{"compound": "rutile (TiO2)", "system": "complex of O-site F and Ti-site Al (F_O–Al_Ti), charge 0, atom: Al with 5 O at 1.87 to 1.94 Å and 1 F at 1.91 Å, part of the defect", "method": "HSE06 ΔSCF on r2SCAN geometries", "remark": "such values missed their lab check, which had only other elements", "core-level Al 2p binding-energy shift (relative to Al on Ti's site at charge -1) [eV]": 0.26}
{"compound": "rutile SnO2", "space_group": "P42/mnm", "system": "Sn-site Mo (Mo_Sn), charge +1, spin 1/2, about D2h symmetry, nucleus: O with 3 Sn at 2.05 to 2.08 Å, 3.8 Å from the atom with the most spin, mean of 4 alike", "method": "r2SCAN on HSE06 geometries", "remark": "in a test radical the isotropic part was over 25% off the all-electron value", "isotropic ¹⁷O hyperfine coupling a [MHz]": -8.54, "axial ¹⁷O hyperfine coupling b (A∥ = a + 2b) [MHz]": -1.22}
{"compound": "alpha-quartz SiO2", "system": "complex of Li in an interstitial position and Si-site Ga (Li_i–Ga_Si), charge +1, spin 1/2, about C1 symmetry, nucleus: Li with 4 O at 1.93 to 2.00 Å, 1 Si at 2.59 Å and 1 Ga at 2.63 Å, part of the defect, 3.97 Å from the atom with the most spin", "method": "r2SCAN on HSE06 geometries", "remark": "HSE06, which gave the structure, may spread the hole too far", "isotropic ⁷Li hyperfine coupling a [MHz]": -0.33, "axial ⁷Li hyperfine coupling b (A∥ = a + 2b) [MHz]": 0.35, "quadrupole coupling eQVzz/h of ⁷Li [MHz]": -0.11, "net spin on the atom (in its Voronoi cell) [electrons]": 0.000}
{"compound": "O vacancy with added 2 H near the interface of SiO2 on the polar faces of 4H-SiC", "system": "2.6 Å deep in amorphous SiO2 measured from interface 1, SiO2 on the (0001) Si face of 4H-SiC", "method": "DFT-HSE06", "remark": "one site in one model; its rebonding leaves an atom further out short of a bond", "net spin moment (charge state +2) [μB]": 0.00}